First-principles data

* Co2Si-type Sr2Ge, (110) facet, film thickness 4.4 Å: DFT (PBE) work function 2.37 eV